Ti$_{2}$Zn$_{3}$Ga in No. 25 by DFT-r2SCAN → gallium 4p occupation number per atom 3.0, Ga 4p-band center vs. E$_{F}$ (occupied states) -3.32 eV
orthorhombic Ba₅IrBi₂ in Pnma, orthorhombic by r2SCAN+rVV10 → bismuth 6p occupation number per atom 4.9, Bi 6p-band center vs. E$_{F}$ (occupied states) -1.69 eV
La$_{2}$Zn$_{5}$Si$_{3}$ in No. 115 by DFT-r2SCAN → lanthanum 5d occupation number per atom 2.7, La 5d-band center vs. E$_{F}$ (occupied states) -2.48 eV, lanthanum 4f occupation number per atom 0.2, La 4f-band center vs. E$_{F}$ (occupied states) -1.71 eV, zinc 3d occupation number per atom 9.9, Zn 3d-band center vs. E$_{F}$ (occupied states) -7.52 eV
La2PdAl3 in P63/mmc by DFT-r2SCAN → aluminum 3p occupation number per atom 2.1, Al 3p-band center vs. E$_{F}$ (occupied states) -2.53 eV
HgSn$_{2}$Br$_{4}$ in No. 9 by r2SCAN+rVV10 → mercury 5d occupation number per atom 10, band center ε_5d − E$_{VBM}$ of occupied Hg states -5.67 eV, tin 5s occupation number per atom 2.0, band center ε_5s − E$_{VBM}$ of occupied Sn states -5.51 eV, tin 5p occupation number per atom 1.6, bromine 4p occupation number per atom 5.4
Tl$_{4}$GeSiSe$_{6}$ in No. 1 by r2SCAN+rVV10 → silicon 3p occupation number per atom 2.3, selenium 4p occupation number per atom 4.4, band center ε_4p − E$_{VBM}$ of occupied Se states -2.29 eV
LiBrF6 in C2/m by r2SCAN+rVV10 → bromine 4p occupation number per atom 2.2, band center ε_4p − E$_{VBM}$ of occupied Br states -7.17 eV, fluorine 2p occupation number per atom 5.4, band center ε_2p − E$_{VBM}$ of occupied F states -2.73 eV
Ni$_{3}$Zn$_{2}$Ga in No. 164 by DFT-r2SCAN → gallium 4p occupation number per atom 3.0, Ga 4p-band center vs. E$_{F}$ (occupied states) -4.32 eV
MgTaCo2 in P4/mmm by DFT-r2SCAN → tantalum 5d occupation number per atom 4.2, Ta 5d-band center vs. E$_{F}$ (occupied states) -2.98 eV, cobalt 3d occupation number per atom 7.9, Co 3d-band center vs. E$_{F}$ (occupied states) -2.19 eV
ordered Ba$_{0.2}$Ca$_{0.8}$Ag in No. 123 by DFT-r2SCAN → barium 5p occupation number per atom 6.0, Ba 5p-band center vs. E$_{F}$ (occupied states) -14.30 eV, silver 4d occupation number per atom 9.9, Ag 4d-band center vs. E$_{F}$ (occupied states) -5.01 eV
Na$_{2}$TlTiBr$_{6}$ in No. 1 by r2SCAN+U+rVV10 → thallium 6s occupation number per atom 1.9, band center ε_6s − E$_{VBM}$ of occupied Tl states -4.00 eV, thallium 6p occupation number per atom 0.8, titanium 3d occupation number per atom 2.4, band center ε_3d − E$_{VBM}$ of occupied Ti states -2.14 eV, bromine 4p occupation number per atom 5.5
MoNi$_{12}$Sn$_{3}$ in No. 123 by DFT-r2SCAN → tin 5p occupation number per atom 3.0, Sn 5p-band center vs. E$_{F}$ (occupied states) -4.76 eV
C$_{15}$H$_{18}$ClNO$_{2}$ in No. 4 by r2SCAN+rVV10 → nitrogen 2p occupation number per atom 3.2, band center ε_2p − E$_{VBM}$ of occupied N states -6.66 eV, chlorine 3p occupation number per atom 5.1, band center ε_3p − E$_{VBM}$ of occupied Cl states -3.38 eV
C$_{16}$H$_{13}$IOSe in No. 2 by r2SCAN+rVV10 → selenium 4p occupation number per atom 3.9, band center ε_4p − E$_{VBM}$ of occupied Se states -2.61 eV, iodine 5p occupation number per atom 4.9, band center ε_5p − E$_{VBM}$ of occupied I states -2.22 eV
LaHfSb in No. 139 by r2SCAN+rVV10 → lanthanum 5d occupation number per atom 2.3, La 5d-band center vs. E$_{F}$ (occupied states) -1.89 eV, lanthanum 4f occupation number per atom 0.1, La 4f-band center vs. E$_{F}$ (occupied states) -1.64 eV, hafnium 5d occupation number per atom 3.1, Hf 5d-band center vs. E$_{F}$ (occupied states) -1.55 eV
LaY$_{2}$Sb$_{3}$ in No. 164 by r2SCAN+rVV10 → lanthanum 5d occupation number per atom 2.0, lanthanum 4f occupation number per atom 0.2, La 4f-band center vs. E$_{F}$ (occupied states) -1.38 eV, yttrium 4d occupation number per atom 1.9, antimony 5s occupation number per atom 1.5, Sb 5s-band center vs. E$_{F}$ (occupied states) -8.87 eV
Rb$_{2}$VCl$_{5}$F in No. 107 by r2SCAN+U+rVV10 → rubidium 4p occupation number per atom 6.0, band center ε_4p − E$_{VBM}$ of occupied Rb states -8.68 eV, vanadium 3d occupation number per atom 3.1, band center ε_3d − E$_{VBM}$ of occupied V states -2.66 eV, chlorine 3p occupation number per atom 5.5, band center ε_3p − E$_{VBM}$ of occupied Cl states -1.65 eV
VFeNiPt in No. 119 by DFT-r2SCAN → vanadium 3d occupation number per atom 3.9, V 3d-band center vs. E$_{F}$ (occupied states) -2.21 eV, iron 3d occupation number per atom 6.6, Fe 3d-band center vs. E$_{F}$ (occupied states) -3.12 eV, nickel 3d occupation number per atom 8.8, Ni 3d-band center vs. E$_{F}$ (occupied states) -2.06 eV
FeScTeO$_{6}$ in No. 102 by r2SCAN+U → iron 3d occupation number per atom 5.6, band center ε_3d − E$_{VBM}$ of occupied Fe states -5.93 eV, scandium 3d occupation number per atom 1.1, band center ε_3d − E$_{VBM}$ of occupied Sc states -3.13 eV, tellurium 5s occupation number per atom 0.7, band center ε_5s − E$_{VBM}$ of occupied Te states -9.80 eV
Y$_{4}$BiAs$_{2}$Te in No. 10 by r2SCAN+rVV10 → yttrium 4d occupation number per atom 2.0, bismuth 6s occupation number per atom 1.6, Bi 6s-band center vs. E$_{F}$ (occupied states) -11.09 eV, bismuth 6p occupation number per atom 3.9, Bi 6p-band center vs. E$_{F}$ (occupied states) -2.48 eV, arsenic 4s occupation number per atom 1.5
CaAcOsO$_{6}$ in No. 149 by DFT-r2SCAN → oxygen 2p occupation number per atom 4.8, O 2p-band center vs. E$_{F}$ (occupied states) -3.51 eV
wurtzite HgSe by r2SCAN+rVV10 → mercury 5d occupation number per atom 10, Hg 5d-band center vs. E$_{F}$ (occupied states) -6.68 eV, selenium 4p occupation number per atom 5.0, Se 4p-band center vs. E$_{F}$ (occupied states) -2.61 eV
CrAu$_{14}$Sn in No. 38 by DFT-r2SCAN → tin 5p occupation number per atom 2.9, Sn 5p-band center vs. E$_{F}$ (occupied states) -4.33 eV
Mg$_{2}$SnN in No. 194 by DFT-r2SCAN → tin 5s occupation number per atom 1.7, Sn 5s-band center vs. E$_{F}$ (occupied states) -6.73 eV, tin 5p occupation number per atom 2.9, Sn 5p-band center vs. E$_{F}$ (occupied states) -2.64 eV, nitrogen 2p occupation number per atom 5.1, N 2p-band center vs. E$_{F}$ (occupied states) -2.43 eV